Simulation summary

Within PET-OMAD-S (machine-learned potential), the (11-20) face of ordered GaP0.5As0.5 (P3m1, no. 156) (d_slab = 5.9 Å) is found to have a surface energy of 0.70 J/m².
The (10-10) face of Zn3SSe2 (P6_3mc, no. 186) (d_slab = 10.3 Å) was studied in RPBE+U (remark: doubtful: it includes the strain energy of another functional's geometry), where its surface energy equals 0.22 J/m².
The (110) face of chalcopyrite ZnSiP2 (I-42d, no. 122) (d_slab = 7.6 Å) was studied in SevenNet-0 (machine-learned potential), where its surface energy equals 0.63 J/m².
The (001) surface of α-MoSi2 (I4/mmm) (7.8 Å film) was studied in DFT (PBEsol), where its surface energy equals 2.57 J/m².
Within SevenNet-0 (machine-learned potential), the (110) face of NiPdFeMn (P4mm, no. 99) (d_slab = 5.7 Å) is found to have a surface energy of 1.27 J/m².
The (10-10) face of wurtzite BP (d_slab = 8.3 Å) was studied in rSCAN (remark: doubtful: it includes the strain energy of another functional's geometry), where its surface energy equals 1.60 J/m².
Within MACE-MPA-0 (machine-learned potential), the (11-20) face of Sn2AuNi (P-3m1, no. 164) (d_slab = 8.3 Å) is found to have a surface energy of 0.78 J/m².
Within MEAM (force field), the (110) surface of MnFe2Co (P4mm) (4.0 Å film) is found to have a surface energy of 1.93 J/m².
Within RPBE, the (10-10) surface of L11 NiCu (R-3m) (5.0 Å film) (remark: doubtful: it includes the strain energy of another functional's geometry) is found to have a surface energy of 1.64 J/m².
Within DFT-LDA, the (010) face of Ge2N2O (Cmc2_1, no. 36) (d_slab = 11.6 Å) (remark: doubtful: it includes the strain energy of another functional's geometry) is found to have a surface energy of 1.75 J/m².
The (110) face of B1 LiCl (d_slab = 9.1 Å) was studied in RPBE (remark: doubtful: it includes the strain energy of another functional's geometry), where its surface energy equals 0.29 J/m².
The (100) surface of In (I4/mmm) (5.0 Å film) was studied in PET-MAD-S 1.6 (machine-learned potential), where its surface energy equals 0.48 J/m². Experimentally, In (I4/mmm) has a mean surface energy of 0.674 J/m² (high temperature, near melting point).